compound & symmetry & case & method & remark & result \\
\hline
NiAgCu2 & P21/m, No. 11 & ε_biax = -3% in the (010) plane, all other strains zero & LDA+SOC & - & calculated VBM–CBM gap 0.0 eV \\
Mg3SSeTe & Imm2, No. 44 & - & DFT (PBEsol) & - & V/N 27 Å³ per atom \\
ordered W0.5Mo0.5Si2 & C2/m, No. 12 & (001) in-plane biaxial strain of -2% & PET-OMAD-S (machine-learned potential) & - & strain energy 16.84 meV atom⁻¹; mean in-plane stress (negative in compression) -10.34 GPa \\
HfPtSe4 & P2/m, No. 10 & - & PET-OMAD-S (machine-learned potential) & doubtful: it includes the strain energy of another functional's geometry & ΔE_f -0.8 eV/atom \\
KNaBeF4 & P63, No. 173 & - & DFT (PBEsol) & - & ΔE_f -3.0 eV/atom \\
antimony selenide bromide & Pnma, No. 62 & - & MACE-MPA-0+D3(BJ) (machine-learned potential) & - & V/N 30 Å³ per atom \\
Ca2ScTaO6 & P4/mmm, No. 123 & - & DFT (PBE) & doubtful & electron effective mass m* 0.44 m₀ \\
La2YAlO6 & P-6m2 & on the lattice of La2ScAlO6 & PBEsol0 & - & calculated VBM–CBM gap 5.8 eV \\
SnPbSTe & R3m, No. 160 & - & rev-vdW-DF2 & - & mass density 6.893 g cm⁻³; average nearest-neighbour interatomic distance 3.014 angstrom; unit-cell edge length a 4.361 angstrom; unit-cell parameter c 21.31 angstrom; Pb-site bond length averaged over the 6 nearest neighbours 3.117 angstrom \\
ferrous bromide & - & two-dimensional structure & hybrid DFT (HSE06) & - & largest single-site spin moment (m_max) 3.617 μB \\
WSe2 & - & sheet & PET-MAD-S 1.6 (machine-learned potential) & without LO-TO splitting & top zone-centre optical mode 304 cm^-1 \\
TiGeO4 & Pmmm, No. 47 & ε_[100] = -2%, uniaxial & DFT (PBE) & - & V/N 10 Å³ per atom \\